Compound	Case	Theory	Remark	Reactant complex energy with respect to the isolated molecule and the empty glass [eV]
SiO2 (amorphous, Si:OH = 6:1, model formula Si36O75H6)	reaction Si-OH + CH3OH → Si-OCH3 + H2O of one molecule with one Si-OH bond, cleavage of one 1.61 Å bond chosen for a low-lying transition state, between an attacked Si bonded to 4 O and a leaving O bonded to 1 H and 1 Si with a bond angle of 121°	r2SCAN on r2SCAN+rVV10 geometries	not checked against measurements; the glass is a bond-switching model; includes a lasting rearrangement of the glass	-0.22
a-InGaZnO4	reaction Ga-O + CH3OH → Ga-OCH3 + H-O of one molecule with one Ga-O bond, single site chosen for a low-energy product: bond length 1.84 Å, Ga under attack bound to 4 O, departing O bound to 2 Ga and 1 Zn with angles of 111° and 123° to that bond	r2SCAN on r2SCAN+rVV10 geometries	not checked against measurements; a learned potential made the glass; other bonds change too; the search is unsure in glasses with a metal	0.92
a-GeSe	reaction Ge-Ge + H2O → Ge-OH + H-Ge of one molecule with one Ge-Ge bond, representative site, bond length 2.47 Å, first shell of attacked Ge: 2 Se + 2 Ge, first shell of leaving Ge: 2 Se + 2 Ge at 91°, 102°, 151° to the bond	r2SCAN on r2SCAN+rVV10 geometries	not checked against measurements; a learned potential made the glass	-0.34
amorphous GeS2	reaction Ge-S + HBr → Ge-Br + H-S of one molecule with one Ge-S bond, at one 2.22 Å bond picked as typical, with the attacked Ge bonded to 4 S, and the leaving S to 2 Ge at an angle of 106° to the bond	rev-vdW-DF2 on r2SCAN+rVV10 geometries	not checked against measurements; a learned potential made the glass	-0.34